Computed values

A surface C atom (bonded to 3 H, and to C of the adsorbate; 1.7 Å below the adsorbate-free surface's top heavy atom) beside reacted acetic acid (turned into C3H7O2 (with CH3 from the slab, on Si)) on amorphous SiO2 with 4.1 Si-CH3 per nm² (coverage 0.69 per nm²) was studied in r2SCAN ΔSCF on r2SCAN+rVV10 geometries (remark: its lab check passed, but had no case like this; one small patch, and a learned potential made the glass; other products may be lower), where its C 1s XPS binding energy referred to the vacuum level of the surface before adsorption and calibrated to a single measured peak equals 289.36 eV.